Computed values

| Compound | Space group | Case | Method | Remark | Result |
|---|---|---|---|---|---|
| gas-phase ion-pair formation e⁻ + Zn(SiMe3)2 → Zn(SiMe3)⁺ + SiMe3⁻ + e⁻ | - | - | ωB97M-V//ωB97X-D3(BJ) | not checked against measurements | thermodynamic threshold energy at 0 K 7.72 eV |
| aqueous [Co(C3H2O4)(H2O)4]⁺ | - | octahedral, singlet, ligand bound by 2 carboxyl O; ligand, in any protonation state: malonate | B3LYP-D4/C-PCM with 12 explicit outer waters | a structure keeps a stray imaginary mode | average Co–O(carboxyl) bond length 1.867 angstrom; mean Co–O(aqua) distance 1.937 angstrom; count of donated hydrogen bonds to outer-sphere water 8; number of H-bonds accepted from outer-shell waters 4 |
| the gas-phase dissociation Si(NHtBu) → Si + NHtBu | - | - | CCSD(T)//ωB97X-D3(BJ) | not checked against measurements | D_0 4.18 eV |
| decomposition of surface-bound CH2N to surface-bound CH2 and nitrogen adatom on Ir(111) | - | - | rev-vdW-DF2 | not checked against measurements | ΔrE for separately adsorbed species 0.13 eV |
| fluorinated α-Al2O3(0001) with 10.2×10¹⁴ F/cm² | - | ligand transfer F* + Hhfac → hfac* + HF, which hands hfac to a top Al atom (originally bonded to 2 O and 2 F), cell area 1.37 nm² | r2SCAN+rVV10 | the starting site has a lower form | Bader charge of the reacting Al atom in the activated complex 2.61 e; Bader charge of the reacting F atom in the activated complex -0.79 e; Bader charge of the reacting H atom in the activated complex 0.69 e; Bader charge of the reacting O atom in the activated complex -1.28 e |
| YPd3S4 | Pm-3n | r²SCAN geometry | PBEsol + Boltzmann transport with a constant mean free path | not checked against measurements | transverse orbital magnetoresistance Δρ/ρ at Bλ = 100 T nm (averaged over three axes) 3.1 %; transverse orbital magnetoresistance Δρ/ρ at Bλ = 1000 T nm (averaged over three axes) 73 %; longitudinal Lorentz-force magnetoresistance Δρ/ρ0 (three-axis mean, B × mean free path = 100 T nm) 1.6 %; longitudinal Lorentz-force magnetoresistance Δρ/ρ0 (three-axis mean, B × mean free path = 1000 T nm) 19 % |
| hexagonal wurtzite Al0.75Sc0.25N with a cation-site Si fraction of 4.17% and an anion-site C fraction of 4.17% | - | zero stress, one Al34Sc12Si2C2N46 special quasirandom structure (SQS), single-domain | LDA | not checked against measurements | piezoelectric modulus e33 2.68 C m⁻²; piezoelectric modulus e31 -0.81 C m⁻²; piezoelectric modulus e15 -0.28 C m⁻²; piezoelectric stress constant e31,f of a clamped thin film -2.44 C m⁻² |
| a single Mo adatom at a B step (with a triangular microfacet) of Cu(111) | - | - | r2SCAN+rVV10 | the adatom is metastable, as it's lower once it enters or rearranges the surface | distance to the nearest Cu atom at the step's foot 2.59 angstrom; Bader charge at the step's foot 0.45 e; size of the Hirshfeld local spin moment at the step foot 3.74 μ_B |
| LuPt2B | P6222 | r²SCAN geometry | GGA-PBEsol | - | ρλ along the a axis at constant λ 62.0 ×10⁻¹⁶ Ω m²; ρ₀λ product along c (constant mean free path approximation) 51.6 ×10⁻¹⁶ Ω m²; ρλ (constant λ, from direction-averaged σ) 58.1 ×10⁻¹⁶ Ω m² |
| molybdenum cluster (n = 4) on a bare alpha-phase MoO3(010) substrate | - | lowest-energy structure found, unreacted with the surface | rev-vdW-DF2 | the same calculation in r2SCAN+rVV10 missed its lab check; an atom lies within the surface; a larger cell may hold a lower, longer shape | per-atom dissociation energy of the supported cluster into isolated adatoms 0.35 eV; E_(N−1) + E1 − EN (adsorbed clusters and isolated adatom) 0.26 eV; ΔE per atom relative to bulk metal 0.98 eV; E_bind per atom, free-atom reference (positive = stable) 5.78 eV; E_2 + E_2 − EN (adsorbed clusters, N the total number of atoms) -1.07 eV |
| initially bare Rh(100), after adsorbing 0.9 O per nm² | - | 1.15 nm² cell | rev-vdW-DF2//r2SCAN+rVV10 | r2SCAN+rVV10 missed its lab check on level shifts | electron work function 5.45 eV; ΔWF vs. unmodified surface 0.07 eV |
| wurtzite gallium nitride | - | interstitial ruthenium, net spin moment: 1 μB for charge +1, 0 μB for charge 0, metastable defect configuration for charge +1 | HISS | one charge is never the lowest (negative U); the spin is unsure; this method missed its lab check | (1+/0) defect level above the top of the valence band 2.80 eV; (1+/0) defect level below the bottom of the conduction band 1.26 eV |
| interstitial H in amorphous In-Zn oxide (In:Zn = 1:3) | - | mean over sites | r²SCAN | a learned potential made the glass; not checked against measurements | minimum activation energy for a single proton jump to another O, charge state +1 0.58 eV |
| amorphous InGaZnO4 (cooled at 270 K/ps) | - | O atom (bonded to 1 In, 1 Ga and 2 Zn; 3.69 Å from the defect) at an O vacancy holding two H (charge 0; as two H on metals; the missing O was bonded to 2 In and 2 Ga; nearest metals Ga at 1.8 Å, In at 2.1 Å, Ga at 2.4 Å, In at 2.5 Å and In at 3.6 Å) | HSE06 on r2SCAN geometries | such values missed their lab check; a learned potential made the glass | electric quadrupole coupling constant C_Q of the O-17 nucleus 2.74 MHz |
| hydrogenated a-SiCN containing 39 atom % H (Si36N22C28H54 supercell) | - | reaction Si-N + H2 → Si-H + H-N of one molecule with one Si-N bond, attack on Si with 2 N and 2 C neighbours at one 1.75 Å bond selected for a low-lying transition state, the departing N having 1 H and 2 Si neighbours at 108° and 115° to the bond | r2SCAN+rVV10 | the glass is a bond-switching model; the highest of 2 saddles; the attacked bond doesn't fully break | zero-point energy correction to the transition-state energy relative to the free gas and the empty glass 0.12 eV |
| reaction SiFCl2(g) + e⁻ → SiCl2⁺(g) + F⁻(g) + e⁻ | - | - | PBE0-D3(BJ)//ωB97X-D3(BJ) | not checked against measurements | thermodynamic threshold energy at 0 K 10.87 eV |
| initially bare TiN(100), then modified (N replaced by O: 5.6 per nm²) | - | recoil ejection of O from the surface, oxygen at a depth of 0.16 Å from the slab's highest atom, attached through 5 O–Ti bonds, recoiling perpendicularly outward, 0 K, 0.71 nm² cell | RPBE on r2SCAN geometries | not checked against measurements | energy cost of removing a neutral oxygen atom with all atomic positions fixed 7.51 eV |
| clean tungsten (110) surface | - | Mo(CO)6 adsorbed on a full inhibitor layer of benzotriazole (bound by benzotriazole → C6H5N3*; 2.0 per nm²), supercell area of 1.48 nm² | r2SCAN+rVV10 | - | shortest adsorbate–surface O–W distance (O of the adsorbate, W of the surface) 2.21 angstrom; precursor Mo height above the top non-hydrogen atom of the undisturbed layer 1.5 angstrom; net Bader charge of the adsorbed molecule -0.28 e |
| cobalt | P63/mmc | isolated 0.49 nm thick (11-20) slab, 4-monolayer film, J ∥ [1-100], 300 K | GGA-PBEsol | not checked against measurements | width-normalised ballistic conductance for a chemical potential shift of -0.2 eV 6.65 G₀/nm; width-normalised ballistic conductance for a chemical potential shift of -0.1 eV 6.39 G₀/nm; width-normalised ballistic conductance for a chemical potential shift of +0.1 eV 7.45 G₀/nm; width-normalised ballistic conductance for a chemical potential shift of +0.2 eV 6.36 G₀/nm |
| gas-phase ion-pair formation e⁻ + Se(tBu)Cl → SeCl⁻ + tBu⁺ + e⁻ | - | - | PBE0-D3(BJ)//ωB97X-D3(BJ) | not checked against measurements | thermodynamic threshold energy at 0 K 6.83 eV |
| bare tungsten(110) versus amorphous TiO2, OH coverage 4.1 nm⁻² | - | initial uptake of tetrakis(dimethylamido)hafnium after the inhibitor butanal (100 Pa; a layer with a one-molecule gap in each cell wherever it stays), p_precursor = 10 Pa | transition-state theory on optB88-vdW//r2SCAN+rVV10 (no better than guessing on published processes) | r2SCAN+rVV10 missed its lab check on sticking probabilities; first steps on ideal surfaces, not a film's selectivity; one patch of a glass that a learned potential made; the limits are for a further step that takes 1 s or no time; this approach missed its lab check on selectivity; uptake on TiO2 is rough; uptake on W(110) may be too high | lower bound on the base-10 logarithm of the uptake rate on W(110) relative to TiO2 at 150 °C -5.0; lower bound on the base-10 logarithm of the uptake rate on W(110) relative to TiO2 at 250 °C -6.1; lower bound on the base-10 logarithm of the uptake rate on W(110) relative to TiO2 at 350 °C -6.8; maximum log10 ratio of uptake rates, W(110) over TiO2, at 150 °C (upper bound) -2.7; maximum log10 ratio of uptake rates, W(110) over TiO2, at 250 °C (upper bound) -4.3; maximum log10 ratio of uptake rates, W(110) over TiO2, at 350 °C (upper bound) -5.3 |
| AlH2(CH3)/γ-TiAl(110) (Al-terminated) | - | - | rev-vdW-DF2 | - | shortest bond from adsorbate Al to surface Al 2.56 angstrom; shortest Al-Ti distance (adsorbate Al, surface Ti) 2.77 angstrom; shortest H-Al distance (adsorbate H, surface Al) 1.71 angstrom; shortest H-Ti distance (adsorbate H, surface Ti) 1.88 angstrom; Al–C bond length in the adsorbate 1.97 angstrom; C–H bond length in the adsorbate 1.10 angstrom |
| single N-for-O substitution in an amorphous oxide with cation composition In:Ga:Zn = 3:1:1 | - | O site, d(In–O) = 2.09, 2.12, 2.15 Å in the defect-free cell, EF = E_CBM, chemical potentials from ½N2 and ½O2 | HSE | a learned potential made the glass; not checked against measurements, and a related check on crystals missed; one site in one model | ΔEf (charge +1) 5.29 eV; ΔEf (charge -1) 4.50 eV |
| S_Al substitution at the Σ3 (112)[1-10] STGB in CsCl-type NiAl | - | 4.98 solutes per nm² of boundary | LAK + Landauer transport | the same calculation in r2SCAN missed its lab check on pure metals' clean boundaries; the solute changed the boundary's structure; may not be converged | additional specific resistance due to the solute 0.725 fΩ m²; specific resistance (resistance × area) 1.03 fΩ m²; average reflection probability R 51.9 %; G/A (Landauer) 0.5030 ×10¹⁵ S/m² |
| isolated potassium adatom on an unsupported 2H-WSe2 monolayer | - | - | dielectric-dependent range-separated hybrid r2SCAN | depends on the cell's size; such values missed their lab check | (0/1-) defect level above the top of the valence band 2.60 eV; (0/1-) defect level below the bottom of the conduction band -0.02 eV; ε(0/-1) − E_vac -3.17 eV |
| inward diffusion of H at the Si-terminated MnP-type RhSi(011) surface | - | axes b < a < c, 1.3 H atoms/nm², from its most stable site up to 2.15 Å deep to that 2.15 to 4.3 Å deep, no tunneling | r2SCAN+rVV10 + harmonic transition-state theory on rescaled rev-vdW-DF2 geometries and vibrations | not checked against measurements | log10 of the rate coefficient in 1/s at 200 °C 7.6; log10 of the rate coefficient in 1/s at 300 °C 8.6; log10 of the rate coefficient in 1/s at 400 °C 9.3 |
| gas-phase fragmentation of ZrCl2(OH)2⁺ to Cl⁺ and neutral ZrCl(OH)2 | - | - | ωB97M-V//ωB97X-D3(BJ) | not checked against measurements | dissociation energy at 0 K 7.51 eV |
| β-Si3N4 | P63/m | P on Si's site, net spin 1 μB at charge 0 and 0 μB at charge -1, in a metastable form at charge 0 | r²SCAN | one charge is never the lowest (negative U); it has rearranged away from the named sites; this method missed its lab check | (0/1-) defect level above the top of the valence band 2.60 eV; (0/1-) defect level below the bottom of the conduction band 2.39 eV |
| monoclinic zirconia | - | oxygen vacancy, charge +1, spin 1/2, on the O site with 3 Zr at a mean 2.09 Å, about C1 symmetry, nucleus: O with 3 Zr at 2.06 to 2.12 Å, 3.63 Å from the atom with the most spin | r2SCAN on HSE06 geometries | in a test radical the isotropic part was over 25% off the all-electron value | isotropic ¹⁷O hyperfine constant A_iso -9.78 MHz; ¹⁷O dipolar hyperfine coupling T (A∥ = a_iso + 2T) -3.03 MHz |
| diplatinum silicide(301) surface | I4/mmm | outer planes as cut: Pt/Si/Pt/Pt at depths of 0.0/0.3/0.6/1.3 Å, axes: 4.0 × 4.0 × 6.0 Å | r2SCAN+rVV10//rev-vdW-DF2 | not checked against measurements | surface energy per unit area 1.98 J/m2 |
| gas-phase negative ion formation via e⁻ + MnI(CO)5 → Mn(CO)5⁻ + I | - | - | r2SCAN-D4//ωB97X-D3(BJ) | not checked against measurements; the double hybrid and the other functionals disagree | thermodynamic threshold energy at 0 K -0.59 eV |
| HfO2(-111) (monoclinic, hydroxylated, 2.3 terminal OH nm⁻² + 2.3 bridging OH nm⁻²) | - | Se atom (in HSe; bonded to H, and to Hf of the surface; accepting an H bond from O) of reacted H2Se (split into HSe (on Hf) and H (on O)), θ = 0.76 nm⁻² | PBEsol ΔSCF on r2SCAN+rVV10 geometries | not checked against measurements; other products may be lower | Se 3d5/2 XPS peak shift in binding energy, referenced to Se with 2 bonded H neighbours in H2Se vapour -3.38 eV |